First-principles data

bare ruthenium(10-10), bis(ethylcyclopentadienyl)ruthenium adsorbed on a full inhibitor layer of aniline (bound by aniline → C6H6N* + ½ H2; 3.3 per nm²), 0.92 nm² cell by r²SCAN+rVV10 (remark: not checked against measurements; crowded by its periodic images; r2SCAN+rVV10's magnetism here may be an artefact) => energy of molecular adsorption, with negative values meaning bound -1.04 eV
amorphous HfO2 with 6.7 OH per nm², carrying the product of O-H* + Ru(C6H6)(chd) → O-Ru(C6H6)(chd·H)*, reaction Ru(C6H6)(chd·H)* + H2 → RuH(C6H6)* + chd·H2, 1.19 nm² cell, gas at 10 Pa by transition-state theory on r²SCAN+rVV10 (remark: not checked against measurements; a lower path may exist; one patch of a glass that a learned potential made; other bonds change too) => common logarithm of the net per-site reaction rate in s⁻¹ at 150 °C, competition from other reactions ignored -5.8, common logarithm of the net per-site reaction rate in s⁻¹ at 250 °C, competition from other reactions ignored -4.0, common logarithm of the net per-site reaction rate in s⁻¹ at 350 °C, competition from other reactions ignored -2.8, common logarithm of the net per-site reaction rate in s⁻¹ at 450 °C, competition from other reactions ignored -2.0
bare TiN(100), reaction Ru(cymene)(chd) → Ru(cymene)* + chd* (Ru(cymene)(chd) = (1,3-cyclohexadiene)(p-cymene)ruthenium) at a full inhibitor layer of bis(dimethylamino)dimethylsilane (bound by SiMe2(NMe2)2 → SiC4H12N* + C2H6N*; 1.1 per nm²), less one molecule per cell,, 1.78 nm² cell by r²SCAN+rVV10 (remark: not checked against measurements) => TS energy relative to separated reactants -0.09 eV, activation energy E<sub>a</sub> referenced to the adsorbed state 1.27 eV, ΔE, separated reactants → adsorbed products -1.99 eV
bare copper(111), reaction [C6H6N]* + CoCp(CO)2 → C5H5* + [C6H6N]Co(CO)2 (CoCp(CO)2 = dicarbonyl(cyclopentadienyl)cobalt) at a full inhibitor layer of aniline (bound by aniline → C6H6N* + ½ H2; 5.4 per nm²), less one molecule per cell,, 1.48 nm² cell, gas at 10 Pa by transition-state theory on optB88-vdW//r²SCAN+rVV10 (remark: not checked against measurements; a higher saddle may lie on the way; a lower path may exist; an inhibitor lifts off the surface, over an unknown barrier; from a constrained structure, not a true saddle; with estimated vibrations) => activation energy for reaction out of the adsorbed state from the Arrhenius equation at 250 °C 2.69 eV, decadic logarithm of the rate coefficient in s⁻¹ for reaction out of the adsorbed state at 250 °C -13.3, log10 of the reaction probability per surface collision at 250 °C -25.9
bare tungsten(110), reaction Zr(NMe2)4 → C8H23N4Zr* + H* (by C-H scission; Zr(NMe2)4 = tetrakis(dimethylamido)zirconium) at a full inhibitor layer of aniline (bound by aniline → C6H6N* + ½ H2; 2.7 per nm²), less one molecule per cell,, 1.48 nm² cell, gas at 10 Pa by transition-state theory on rev-vdW-DF2//r²SCAN+rVV10 (remark: not checked against measurements; assumes that the H is carried off; its electronic state is in doubt; with estimated vibrations) => common logarithm of the net per-site reaction rate in s⁻¹ at 150 °C, competition from other reactions ignored -3.1, common logarithm of the net per-site reaction rate in s⁻¹ at 250 °C, competition from other reactions ignored -3.9, common logarithm of the net per-site reaction rate in s⁻¹ at 350 °C, competition from other reactions ignored -4.4
amorphous SiO2 with 4.1 OH per nm², carrying the product of O-H* + Ru(cymene)(chd) → O-Ru(cymene)(chd·H)*, reaction Ru(cymene)(chd·H)* + H2 → RuH(cymene)(chd·H)* + H* (with that H on an atom that held the fragment), 1.45 nm² cell, gas at 10 Pa by transition-state theory on rev-vdW-DF2//r²SCAN+rVV10 (remark: not checked against measurements; a lower path may exist; a product has no bond to the surface, and might desorb; one patch of a glass that a learned potential made; other bonds change too; the precursor's own reaction is doubtful; the slab has a lower form) => log10 of the back-reaction rate constant in s⁻¹ at 250 °C -1.0
amorphous WO3 with 4.1 OH per nm² (a model of tungsten's native oxide), reaction MoCl5 → MoCl4* + Cl* at a full inhibitor layer of ethanol (bound by EtOH + OH* → C2H5O* + H2O; 3.4 per nm²), less one molecule per cell,, 1.46 nm² cell by r²SCAN+rVV10 (remark: one patch of a glass that a learned potential made) => Mo–O distance between the reacting atoms in the transition state 1.80 angstrom, Cl–W distance between the reacting atoms in the transition state 2.38 angstrom, Mo–Cl distance between the reacting atoms in the transition state 3.29 angstrom, O–W distance between the reacting atoms in the transition state 1.99 angstrom
amorphous Al<sub>2</sub>O<sub>3</sub> surface with an OH density of 7.2 nm⁻², reaction [C2H5O]* + Mo(NtBu)2(NMe2)2 → NMe2* + [C2H5O]Mo(NtBu)2(NMe2) (Mo(NtBu)2(NMe2)2 = bis(tert-butylimido)bis(dimethylamido)molybdenum) at a full inhibitor layer of ethanol (bound by EtOH + OH* → C2H5O* + H2O; 5.4 per nm²), less one molecule per cell,, 1.11 nm² cell, gas at 10 Pa by transition-state theory on rev-vdW-DF2//r²SCAN+rVV10 (remark: not checked against measurements; from a constrained structure, not a true saddle; one patch of a glass that a learned potential made; the constraint may raise the top; the slab has a lower form; with estimated vibrations) => log10 of the reaction probability per surface collision at 250 °C -20.6